Simulation summary

N12P6SeZn4 (I-43m), Se(P)^0 center, 46-atom supercell by r2SCAN → cell spin magnetic moment 1 Bohr magnetons, largest local magnetic moment (spin contribution) 0.146 Bohr magnetons
AuCo4Na3O8 (Imm2) by r2SCAN (remark: doubtful: the cell and its end members may not have kept one structure) → ΔH_mix relative to AuCoO2 (P63/mmc) and NaCoO2 (P63/mmc) 47.42 meV per atom
ZrMnRh2 (P4/mmm), neutral Rh vacancy, 32-atom cell, from the pure elements by PBEsol (remark: not the ground state) → formation energy E_f 2.22 eV
AgCu9 (Pmmm) by r²SCAN+rVV10 → cell volume per atom 11.9 Å3/atom
SiSSe (C2/m) by r²SCAN+rVV10 → calculated widest DOS gap near the Fermi level EF 2.474 eV, calculated energy separation between the highest filled and lowest empty states 2.474 eV
BaTiO3 (C2/c), (001) surface, 11.9 Å film by PBEsol+U (remark: doubtful: it includes the strain energy of another functional's geometry) → surface formation energy 0.55 J m⁻²
AgInSr6 (C2/m), Va(Ag)^0 center, 32-atom supercell by r2SCAN → average outward displacement of the defect's nearest neighbors 0.090 angstrom, largest atomic shift in the host crystal 0.095 angstrom
InCoTiSe3 (P21/m), neutral Co interstitial, 36-atom cell by PBEsol → average DOS within approximately ±0.4 eV of the Fermi level 0.560 states/eV per atom, near-EF spin polarization -22.25 %, cell spin magnetic moment 7.641 Bohr magnetons, largest local magnetic moment (spin contribution) 1.194 Bohr magnetons
Zr2GaC (R3m) by PBEsol → θD from elastic constants 469.8 K
CdHg2STe2 (C2), Cd(S)^0 center, 24-atom supercell by r2SCAN → average outward displacement of the defect's nearest neighbors 0.318 angstrom, largest atomic shift in the host crystal 0.742 angstrom
SrZn (Pnma) by WC → average DOS within approximately ±0.2 eV of the Fermi level 0.866 states/eV per atom
Pt3VZn2, (110)-oriented film, approximately 8 Å in thickness, {110}-oriented with respect to the parent tetragonal axes by HSEsol → average DOS within approximately ±0.2 eV of the Fermi level 0.437 states/eV per atom
Se3Te5W4 (Cm) by rev-vdW-DF2 → calculated band-gap energy 0.78 eV
NSiZr3 (Cmcm), Ge(Si) center, on 1 of 6 sublattice sites by PBEsol → substitution energy 0.03 eV
Rh2Y2Zn (Immm), (100) facet, 10.2 Å thick film by vdW-DF-cx (remark: doubtful) → average DOS within approximately ±0.2 eV of the Fermi level 0.542 states/eV per atom
Ag2Cr3S8Ta (P2/m), Va(Cr)^0 center (site 1 of 2), 28-atom host supercell, chemical potentials taken from the elemental phases by BLYP (remark: not the ground state; doubtful: it includes the strain energy of another functional's geometry) → formation energy E_f 3.10 eV
SnTa8 (I4/mmm) by r2SCAN → cell volume per atom 18.4 Å3/atom
molybdenum dioxydichloride (Pmc21), two-dimensional (2D) nanosheet, N = 2 layers by HISS+SOC → electron affinity 5.87 eV
Cu8V (I4/mmm) by HSE06 (remark: not the ground state) → average DOS within approximately ±0.4 eV of the Fermi level 0.281 states/eV per atom, near-EF spin polarization 5.99 %, largest local magnetic moment (spin contribution) 2.360 Bohr magnetons
Ca2O5W (C2), Ag(Ca) center, on 1 of 8 sublattice sites by r²SCAN+D3(BJ)-ATM → calculated widest DOS gap near the Fermi level EF 2.552 eV, calculated energy separation between the highest filled and lowest empty states 0.901 eV
N2TaW (Cmc21) by PET-MAD-S 1.6 (machine-learned potential) → cell volume per atom 10.4 Å3/atom
Ir4Pt5 (I4/mmm), (100) surface, 16.5 Å film by r2SCAN → electron work function 5.13 eV
Ge4Rh5Sr2 (Fmmm), Ge(Rh)^0 center (site 3 of 3), 33-atom host supercell, chemical potentials taken from the elemental phases by MACE-MPA-0 (machine-learned potential) → formation energy E_f 1.53 eV
Al6CoNi2Ru3 (Amm2), Co(Al)^0 center (next to 6 Al, 4 Ni and 4 Ru), 24-atom host supercell, chemical potentials taken from the elemental phases by r2SCAN → formation energy E_f 1.88 eV